DFT results

crystal, symmetry, theory, remark, ΔH_mix relative to PbSnTe2 (P-3m1) and PbSnSe2 (P-3m1) [meV atom⁻¹]
Pb3Sn3TeSe5, Cm, DFT-r2SCAN, doubtful: it includes the strain energy of another functional's geometry, 4.680